Calculations on a-Al-Zr-Hf-O (cation ratio Al:Zr:Hf = 43:38:19) with r²SCAN (remark: a learned potential made the glass) yield a static dielectric constant of 17.8. Calculations on amorphous germanium-tellurium-selenium-sulfur (14 at.% Ge, 11 at.% Te, 69 at.% Se and 6 at.% S) with r²SCAN (remark: a learned potential made the glass) yield a static dielectric constant of 10.8. Calculations on a-Ge$_2$As$_3$Te$_5$ with r²SCAN (remark: a learned potential made the glass) yield a static dielectric constant of 20.6. With r²SCAN, we obtain for amorphous La58Zr42 oxide (remark: a learned potential made the glass) a static dielectric constant of 24.7. With r²SCAN, we obtain for a-Zr$_{35.3}$La$_{2.7}$O$_{37.3}$N$_{24.8}$ (remark: a learned potential made the glass) a static dielectric constant of 27.2. Calculations on amorphous tin-selenium (15 at.% Sn and 85 at.% Se) with r²SCAN (remark: a learned potential made the glass) yield a static dielectric constant of 9.16. Calculations on a-Ge-Zn-O (cation ratio Ge:Zn = 68:32) with r²SCAN (remark: a learned potential made the glass) yield a static dielectric constant of 8.69. With r²SCAN, we obtain for a-Hf-Zr-Sc-Y-O (cation ratio Hf:Zr:Sc:Y = 63:16:14:7) (remark: a learned potential made the glass) a static dielectric constant of 21.2. With r²SCAN, we obtain for amorphous In43Sn38Si19 oxide (remark: a learned potential made the glass) a static dielectric constant of 12.7. Calculations on a-La-Ti-Ta-O (cation ratio La:Ti:Ta = 49:45:6) with r²SCAN (remark: a learned potential made the glass) yield a static dielectric constant of 24.0. With r²SCAN, we obtain for a-Si$_{38.4}$Zr$_2$O$_{17.3}$N$_{42.3}$ (remark: a learned potential made the glass) a static dielectric constant of 8.78. Calculations on amorphous Si49Al29B22 oxide with r²SCAN (remark: a learned potential made the glass) yield a static dielectric constant of 4.41. Calculations on amorphous Zr90Ge5Hf5 oxide with r²SCAN (remark: a learned potential made the glass) yield a static dielectric constant of 23.0. Calculations on a-Sn-In-Si-O (cation ratio Sn:In:Si = 54:27:19) with r²SCAN (remark: a learned potential made the glass) yield a static dielectric constant of 13.2. Calculations on amorphous Nb/Ta-doped ZrO$_2$ (13 cation % Nb and 9 cation % Ta) with r²SCAN (remark: a learned potential made the glass) yield a static dielectric constant of 22.9. Calculations on a-Hf$_{18.6}$Al$_{15.8}$La$_{5.1}$O$_{44.1}$N$_{16.3}$ with r²SCAN (remark: a learned potential made the glass) yield a static dielectric constant of 17.1. With r²SCAN, we obtain for a-Nb-Si-Ge-O (cation ratio Nb:Si:Ge = 67:23:10) (remark: a learned potential made the glass) a static dielectric constant of 13.1. Calculations on a-Ge$_2$Si$_5$Te$_3$ with r²SCAN (remark: a learned potential made the glass) yield a static dielectric constant of 17.6. With r²SCAN, we obtain for a-Si$_{27.9}$B$_{7.9}$O$_{57.1}$N$_{7.1}$ (remark: a learned potential made the glass) a static dielectric constant of 3.93. Calculations on a-Si$_{32.4}$Mg$_{4.4}$O$_{51.2}$N$_{12}$ with r²SCAN (remark: a learned potential made the glass) yield a static dielectric constant of 5.50. With r²SCAN, we obtain for a-Al-Ta-Hf-O (cation ratio Al:Ta:Hf = 50:32:18) (remark: a learned potential made the glass) a static dielectric constant of 13.4. With r²SCAN, we obtain for amorphous germanium-arsenic-antimony-selenium (5 at.% Ge, 24 at.% As, 5 at.% Sb and 66 at.% Se) (remark: a learned potential made the glass) a static dielectric constant of 10.9. Calculations on amorphous Sn68Si19W13 oxide with r²SCAN (remark: a learned potential made the glass) yield a static dielectric constant of 11.7. With r²SCAN, we obtain for a-Si-Al-P-Zr-O (cation ratio Si:Al:P:Zr = 46:37:12:5) (remark: a learned potential made the glass) a static dielectric constant of 4.98.